AgSbH2F8 in P-1, no. 2 by r2SCAN+rVV10 -> hole mass (at 19° from [011]) 37 m_e
Li-Sr compound Li23Sr6 in Fm-3m, no. 225 by r2SCAN -> mean Bader basin volume (Li) 5.1 Å³, mean Bader basin volume (Sr) 33.9 Å³
K4YAc3O8 (potassium yttrium actinium oxide) in R-3m, no. 166 by r2SCAN -> theoretical band gap with spin-orbit coupling 3.33 eV
La2Pt4InGe3 in P-4m2 by r2SCAN -> mean Bader basin volume (La) 21.3 Å³, mean Bader basin volume (Pt) 23.5 Å³, mean Bader basin volume (In) 17.5 Å³, mean Bader basin volume (Ge) 16.1 Å³
Ta-W-Mo compound TaW4Mo4 in I4/mmm, no. 139 by r2SCAN -> volume 16.0 Å³/atom
Mg2NbPd3Sb3 (magnesium niobium palladium antimonide) in Cc, no. 9, 121Sb nuclear gamma resonance (NGR) spectrum by r2SCAN -> mean isomer shift against InSb 1.81 mm/s
BaAu10In in Pmmm by r2SCAN -> nearest neighbours (Au–Au) 2.75 Å, nearest neighbours (Au–In) 2.89 Å, nearest neighbours (Ba–Au) 3.36 Å
Y-V-Sn compound YV6Sn6 in P6/mmm, no. 191, 119Sn nuclear gamma resonance (NGR) spectrum by r2SCAN -> mean isomer shift against CaSnO3 or SnO2 1.79 mm/s
KSr2YBr8 (potassium strontium yttrium bromide) in P2/m, no. 10 by r2SCAN+rVV10 -> formation energy -2.21 eV/atom
ZnInAlTe4 (zinc indium aluminum telluride) in I-4, no. 82 by r2SCAN+rVV10 shifted to the HSE06 gap -> refractive index at long wavelengths 2.81, electronic permittivity 7.92, refractive index at 589 nm 3.25, birefringence at long wavelengths 0.005, birefringence at 589 nm 0.061, onset of direct absorption at 1 per μm 2.01 eV
FrFeP in C2/m by r2SCAN+rVV10 -> states at Fermi level with spin-orbit coupling 0.57 per eV per atom
La-In-Ga compound La6InGa5 in Immm, no. 71 by r2SCAN -> unscreened plasma energy of free electrons 3.22 eV, least unscreened plasma energy over polarisations 3.13 eV, lowest plasmon 12.32 eV, plasmonic quality −ε1/ε2 at 633 nm 0.10, sunlight absorbed by an opaque piece 37 %, daylight through a 10 nm film 18 %